First-principles data

Ru(cyclo[CCHCHCHCH])(C2H5)(CO)2 adsorbed on Ru(10-15) by RPBE//rev-vdW-DF2 (remark: the same calculation in rev-vdW-DF2 missed its lab check) → formation energy (against Ru(s), CH4(g), H2O(g) and H2(g)) 10.91 eV